WSeTe (space group P-3m1), P-3m1 order with 0% unlike pairs; r2SCAN meta-GGA (remark: doubtful: it includes the strain energy of another functional's geometry); energy relative to the P-6m2 order with 0% unlike pairs 0.180 meV/atom
MoSeTe (space group P-6m2), P-6m2 order with 7% unlike pairs; PBE+D3(BJ); energy relative to the P-6m2 order with 0% unlike pairs -0.922 meV/atom
GeSiC2 (space group P-6m2), P-6m2 order with 50% unlike pairs; DFT-LDA (remark: doubtful: it includes the strain energy of another functional's geometry); energy relative to the P-6m2 order with 0% unlike pairs -28.66 meV/atom
WSSe (space group P-3m1); optB88-vdW (remark: doubtful: it includes the strain energy of another functional's geometry); energy relative to the P-6m2 order with 0% unlike pairs -0.738 meV/atom